Within r²SCAN, Gd3BSb (space group Pm-3m) is found to have a formation enthalpy of -0.58 eV atom⁻¹.

When Bi4SnTe7 (P-3m1) is measured, the formation enthalpy is -255.8 kJ/mol, or -0.2209 eV/atom (298 K, EMF). Bi4SnTe7 (space group P-3m1) was studied in r2SCAN+rVV10, where its formation enthalpy equals -0.27 eV atom⁻¹.

Cu2Cr2O7Cl2 (space group C2/m) was studied in r²SCAN, where its formation enthalpy equals -1.32 eV atom⁻¹.

Lu3MgN (space group Pm-3m) was studied in r²SCAN, where its formation enthalpy equals -0.81 eV atom⁻¹.

Lu2In3 (space group P4/m) was studied in r²SCAN, where its formation enthalpy equals -0.47 eV atom⁻¹.

Within r²SCAN, ZrNbRe2 (space group Fm-3m) is found to have a formation enthalpy of -0.30 eV atom⁻¹.

Rb2Sr(TeO3)2 (space group R-3m) was studied in r2SCAN+rVV10, where its formation enthalpy equals -1.86 eV atom⁻¹.

Within r²SCAN, V2AlB2 (space group Cmmm) (without spin polarization) is found to have a formation enthalpy of -0.63 eV atom⁻¹.

Ta3Co4Si2 (space group Cm) was studied in r²SCAN, where its formation enthalpy equals -0.46 eV atom⁻¹.

Sc2RuGe2 (space group C2/m) was studied in r²SCAN, where its formation enthalpy equals -0.83 eV atom⁻¹.

Within r2SCAN+U, LiAgCuMnO4 (space group Pm) is found to have a formation enthalpy of -1.39 eV atom⁻¹.

RuIrVO6 (space group P42nm) was studied in r²SCAN, where its formation enthalpy equals -1.57 eV atom⁻¹.

Al2TaO5F (space group C2/m) was studied in r2SCAN+D4, where its formation enthalpy equals -3.33 eV atom⁻¹.

Within PBE, TiBeB (space group Cmcm) is found to have a formation enthalpy of -0.19 eV atom⁻¹.

Within r²SCAN, NaRhGeO4 (space group Imma) is found to have a formation enthalpy of -1.58 eV atom⁻¹.

Cs2ScAlS4 (space group I-4) was studied in r2SCAN+rVV10, where its formation enthalpy equals -1.68 eV atom⁻¹.

Within HSE06, Li2PbF6 (space group P-31m) is found to have a formation enthalpy of -2.50 eV atom⁻¹.

Measurements on CeN (Fm-3m) find a formation enthalpy of -326.4 kJ/mol (298 K). rock-salt CeN was studied in r²SCAN, where its formation enthalpy equals -1.70 eV atom⁻¹.

SrHF (space group P4/nmm) was studied in r²SCAN, where its formation enthalpy equals -2.40 eV atom⁻¹.

When Ni3Si (Pm-3m) is measured, the formation enthalpy is -149 kJ/mol (298 K). Ni3Si (space group Fm-3m) was studied in r²SCAN, where its formation enthalpy equals -0.35 eV atom⁻¹.

Ba2BeBiN (space group P21/m) was studied in r2SCAN+rVV10, where its formation enthalpy equals -0.99 eV atom⁻¹.

Within PBE, Ni2F5 (space group C2/c) is found to have a formation enthalpy of -1.58 eV atom⁻¹.

Sb2C4O3 (space group P-3) was studied in r2SCAN+rVV10, where its formation enthalpy equals -0.70 eV atom⁻¹.

Within r²SCAN, NaLaO2 (space group C2/m) is found to have a formation enthalpy of -2.87 eV atom⁻¹.